{"formula": "carborundum (SiC)", "sg": "No. 186", "case": "P on Si's site at the single Shockley stacking fault (3,1) on (0001), 4H polytype, Zhdanov notation read towards the Si face, charge state +1, referenced to its bulk cubic site on the lower-energy side of the polar fault", "xc": "r²SCAN (VASP)", "remark": "not checked against measurements; uncertain by about 0.005 eV from the potential step across the fault", "E_site (cubic stacking, 0.9 Å from the fault midplane toward the anion face) [eV]": 0.040, "segregation energy in a hexagonally stacked layer 1.6 Å from the fault centre towards the cation face [eV]": 0.115, "E_site (cubic stacking, 3.5 Å from the fault midplane toward the anion face) [eV]": 0.000, "segregation energy in a hexagonally stacked layer 4.1 Å from the fault centre towards the cation face [eV]": 0.079, "segregation energy in a hexagonally stacked layer 14.2 Å from the fault centre towards the cation face [eV]": 0.055}
{"formula": "gallium monoarsenide (GaAs)", "sg": "No. 216", "case": "As vacancy at the extrinsic stacking fault on (111), net charge +1, measured from its energy in the bulk on whichever side of the polar fault is lower in energy", "xc": "r²SCAN (VASP)", "remark": "not checked against measurements; uncertain by about 0.005 eV from the potential step across the fault", "site energy at 1.2 Å from the fault center toward the cation face (cubic stacking) [eV]": -0.032, "relative defect energy ΔE at a hexagonal (h) site 2.0 Å from the fault mid-plane towards the anion-polar face [eV]": -0.043, "segregation energy in a hexagonally stacked layer 4.5 Å from the fault centre towards the cation face [eV]": -0.039, "E_site (cubic stacking, 5.3 Å from the fault midplane toward the anion face) [eV]": -0.041, "E_site (cubic stacking, 8.6 Å from the fault midplane toward the anion face) [eV]": 0.000}
{"formula": "elemental silicon (Si)", "sg": "No. 227", "case": "interstitial Na at the coherent twin boundary on (111), charge state +1, relative to its most stable bulk site", "xc": "r²SCAN (VASP)", "remark": "not checked against measurements", "E_seg (0.0 Å from the fault midplane, coordinated by 6 Si) [eV]": -0.722, "E_seg (2.8 Å from the fault midplane, coordinated by 4 Si) [eV]": -0.011, "E_seg (3.5 Å from the fault midplane, coordinated by 4 Si) [eV]": -0.007, "E_seg (9.1 Å from the fault midplane, coordinated by 4 Si) [eV]": 0.000}
{"formula": "aluminium (Al)", "sg": "No. 225", "case": "Ni on Al's site at the intrinsic stacking fault on (111), with respect to the same site in the bulk", "xc": "PBEsol on rescaled r²SCAN geometries (VASP)", "remark": "not checked against measurements", "E_site at d = 1.2 Å from the fault center (hexagonal layer) [eV]": 0.073, "E_seg (cubic stacking, 3.5 Å from the fault midplane) [eV]": 0.074, "E_seg (cubic stacking, 5.8 Å from the fault midplane) [eV]": -0.044}
{"formula": "germanium (Ge)", "sg": "No. 227", "case": "Se on Ge's site at the extrinsic stacking fault on (111), net charge 0, measured from its energy on the bulk site", "xc": "HSE06 on r²SCAN geometries (VASP)", "remark": "not checked against measurements; the reference site may not be converged", "E_seg (cubic stacking, 1.2 Å from the fault midplane) [eV]": -0.187, "E_site at d = 2.0 Å from the fault center (hexagonal layer) [eV]": -0.141}
{"formula": "gallium monophosphide (GaP)", "sg": "No. 216", "case": "C on Ga's site at the antiphase boundary on (110), boundary with a lateral offset from the ideal structure, +1 charge state, energy at its bulk site set to zero", "xc": "r²SCAN (VASP)", "remark": "not checked against measurements; the reference site may not be converged", "segregation energy at a site with 3 phosphorus and 1 gallium neighbours, 0.9 Å from the fault centre [eV]": -0.863, "E_seg (2.9 Å from the fault midplane, coordinated by 4 P) [eV]": 0.196, "E_seg (4.9 Å from the fault midplane, coordinated by 4 P) [eV]": -0.138, "E_seg (6.8 Å from the fault midplane, coordinated by 4 P) [eV]": 0.142}
{"formula": "indium monophosphide (InP)", "sg": "No. 216", "case": "B on In's site at the intrinsic stacking fault on (111), net charge 0, measured from its energy on the bulk site", "xc": "PBEsol on rescaled r²SCAN geometries (VASP)", "remark": "not checked against measurements", "segregation energy in a hexagonally stacked layer 0.4 Å from the fault centre towards the cation face [eV]": 0.026, "relative defect energy ΔE at a hexagonal (h) site 3.0 Å from the fault mid-plane towards the anion-polar face [eV]": 0.059, "site energy at 3.9 Å from the fault center toward the cation face (cubic stacking) [eV]": -0.020}
{"formula": "elemental ruthenium (Ru)", "sg": "No. 225", "case": "interstitial N at the intrinsic stacking fault on (111), referenced to its energetically preferred bulk position", "xc": "RPBE on rescaled r²SCAN geometries (VASP)", "remark": "not checked against measurements", "E_seg (2.3 Å from the fault midplane, coordinated by 6 Ru) [eV]": 0.952, "E_seg (4.3 Å from the fault midplane, coordinated by 6 Ru) [eV]": 0.098}